Calculated properties

Task: estimate the HSE06 on r2SCAN geometries result for an O atom (bonded to 1 In and 3 Ga; 3.48 Å from the defect) at interstitial H (charge +1; as a hydroxyl; nearest metals Ga at 2.3 Å, Ga at 2.5 Å, Ga at 2.6 Å, In at 2.8 Å and In at 2.9 Å) in amorphous In-Ga oxide (In:Ga = 1:2) (remark: such values missed their lab check; a learned potential made the glass).
Answer: quadrupole coupling C_Q of ¹⁷O -2.18 MHz

Q: What does PBE0-D3(BJ)/SMD//B3LYP-D4 give for the oxidation of the Si–H bond in the silicon cluster model Si(SiH3)3–H by aqueous H2O2 (3 additional explicit water molecules, 1 M etchant, single-step oxidation) (remark: this method missed its lab check)?
A: The Gibbs energy of the reactant complex relative to the separated reactants (25 °C) is 31.3 kJ/mol, the Gibbs energy of the transition state relative to the separated reactants (Si-O forms, H-O forms, Si-H breaks and O-O breaks, 25 °C) is 134.0 kJ/mol and the Gibbs energy of the product complex relative to the separated reactants (25 °C) is -377.7 kJ/mol.

Task: estimate the G0W0@ωB97X-D3(BJ)//ωB97X-D3(BJ) result for gaseous C2H3Cl (name: chloroethylene).
Answer: binding energy of occupied level 1 (counted from the highest, with levels of like energy grouped) 10.2 eV, binding energy of occupied level 2 (counted from the highest, with levels of like energy grouped) 11.8 eV, binding energy of occupied level 3 (counted from the highest, with levels of like energy grouped) 13.3 eV, binding energy of occupied level 4 (counted from the highest, with levels of like energy grouped) 13.8 eV, binding energy of occupied level 5 (counted from the highest, with levels of like energy grouped) 15.7 eV and binding energy of occupied level 6 (counted from the highest, with levels of like energy grouped) 16.8 eV

Task: estimate the r2SCAN+rVV10//rev-vdW-DF2 result for the reaction CH3Cl* → CH3* + Cl* on Al/Cu-terminated η2-CuAl(001) (axes b < c < a) (remark: the same calculation in rev-vdW-DF2 missed its lab check).
Answer: activation barrier from the adsorbed reactant 0.47 eV and energy of the transition state relative to the gas-phase reactant -0.02 eV

Q: What does RPBE//r2SCAN+rVV10 give for the removal of one surface atom as GeF2(g) on Ge(111), with one H on each top Ge atom, after replacing 2.4 H per nm² by F (1.25 nm² cell) (remark: not checked against measurements; an upper bound)?
A: The removal energy (at the easiest site found, with any ligands taken from the surface) is 2.59 eV.

Task: estimate the HSE06 hybrid DFT result for a F–As defect pair (F_i–As_Si) in silicon (Si) (spin-polarized, total moment 0 μB at charge state +2 and 1 μB at charge state +1) (remark: one charge is never the lowest (negative U); the pair isn't bound at some charges; such values missed their lab check).
Answer: emission width at 0 K (electron capture at charge +2) 0.08 eV and emission width at 0 K (hole capture at charge +1) 0.20 eV

Q: What does r2SCAN+rVV10//rev-vdW-DF2 give for CO-precovered Ru(10-15) (8.9 CO per nm²) with adsorbed HCO (surface cell area 1.35 nm²) (remark: the same calculation in rev-vdW-DF2 missed its lab check on clean surfaces; the layer rearranges into a higher form than its reference, and a lower one may exist; the search may have missed a lower arrangement of the layer)?
A: The formation energy (against CH4(g), H2O(g) and H2(g)) is 1.32 eV and the change in adsorption energy from the clean surface (positive if weaker) is 0.67 eV.

Q: What does rev-vdW-DF2//r2SCAN+rVV10 give for the reaction N2H4 → NHNH2* + H* (dissociative adsorption) on clean platinum (111) surface (1.07 nm² surface cell) (remark: r2SCAN+rVV10 missed its lab check on barriers; its electronic state is in doubt)?
A: The activation barrier (from the adsorbed state) is 0.86 eV, the transition-state energy (relative to the separated reactants) is -0.63 eV and the reverse barrier is 0.48 eV.

Q: What does a mean-field microkinetic model on rev-vdW-DF2 (worse than guessing on published processes) give for the Ir(EtCp)(COD)/H2 thermal ALD process for Ir on Ir(100) (doses: 10 Pa for 2 s then 100 Pa for 10 s, with 5 s purges, cod: 1,5-cyclooctadiene) (remark: this model missed its lab check; the model has no sink for the precursor's carbon, so any that stays limits growth; self-limited growth)?
A: The net Ir growth per cycle (300 °C) is 0.22 atoms/nm² and the net Ir growth per cycle (400 °C) is 0.48 atoms/nm².

Task: estimate the r2SCAN meta-GGA result for interstitial I (I_i) in Ni2Al3 [P-3m1] (another low-energy site, I coordinated by 6 Al and 4 Ni, host Al and Ni displaced off the lattice sites, 0.71 Å from the nearest ideal Al site) (remark: not checked against measurements; the lowest interstitial has a host atom off its site, which may take a high barrier to reach).
Answer: relative energy (above r2SCAN's most stable site, which has I next to 6 Ni and 6 Al, host Al displaced off the lattice sites; without zero-point energy) 0.20 eV

Q: What does rev-vdW-DF2 give for the band of the Rh-C stretch of CH2 bonded to C and Rh (one mode per cell) at the reacting site after the step ZnEt2 → ZnEt* + Et* on pristine Rh(111) slab (cell area 1.0 nm²) (remark: such values missed their lab check in r2SCAN+rVV10; the product may have lower forms)?
A: The harmonic wavenumber is 448 cm-1.

Task: estimate the HSE06 ΔSCF on r2SCAN+rVV10 geometries result for a surface Hf atom (bonded to 6 O, and to O of the adsorbate; 1.6 Å below the adsorbate-free surface's top heavy atom; one of 3 alike) beside intact adsorbed Co(CO)3(NO) on hydroxylated (-111) surface of monoclinic HfO2 with 2.3 terminal and 2.3 bridging OH groups per nm² (coverage = 0.76/nm2) (remark: its lab check passed, but had no case like this; a bond of the surface opens; less sure for a transition metal in a compound).
Answer: core-level Hf 4f7/2 binding-energy shift (relative to the substrate's own line) 0.22 eV

Task: estimate the RPBE on r2SCAN geometries result for Cd at a substitutional site (Cd_Nb) in niobium (Nb) [Im-3m] (remark: not checked against measurements).
Answer: solution energy (against bulk Cd) 0.47 eV

Q: What does PBEsol on HSE06 geometries give for interstitial Rh (Rh_i) in α-alumina (charge +1, spin 1, about S6 symmetry, nucleus: Al with 6 O at 1.85 to 1.97 Å, 6.61 Å from the atom with the most spin, mean of 6 alike)?
A: The quadrupole coupling eQVzz/h of ²⁷Al is 2.02 MHz and the net spin on the atom (in its Voronoi cell) is 0.001 electrons.

Q: What does HSE06 hybrid DFT give for a Si vacancy near the Ge/Si(001) interface with the Ge pseudomorphic (site with 4 bonded Si neighbours, 2.1 Å into Si from interface 1) (remark: one site in one model; one charge is only metastable; the defect moves or rebonds away from this site; a nearby site is lower; a lower state of another sort isn't counted; this method missed its lab check; includes rebonding)?
A: The vertical level above valence band of Ge (charge 0 to -1) is 0.02 eV, the vertical level above valence band of Ge (charge -1 to 0) is -0.26 eV and the mass-weighted displacement ΔQ between the charge states (0/-1) is 13.0 amu^½ Å.

Task: estimate the LC-ωPBE-D3(BJ)/SMD//B3LYP-D4 result for the aqueous oxidation of the Si-Sb bond of SiF3-SbH2 (a cluster model of antimony-doped silicon) by peracetic acid (with 3 extra water molecules treated explicitly, 1 mol L⁻¹ etchant, oxidation via a multistep mechanism) (remark: this method missed its lab check).
Answer: Gibbs energy of the reactant complex relative to the separated reactants (25 °C) 30.3 kJ/mol, Gibbs energy of the first transition state relative to the separated reactants (Si-O forms and H transfer, 25 °C) 40.1 kJ/mol, Gibbs energy of the intermediate relative to the separated reactants (adduct, 25 °C) 29.4 kJ/mol, Gibbs energy of the second transition state relative to the separated reactants (Si-O forms, Sb-O forms, Si-Sb breaks, O-O breaks and H transfer, 25 °C) 60.7 kJ/mol and Gibbs energy of the product complex relative to the separated reactants (25 °C) -415.9 kJ/mol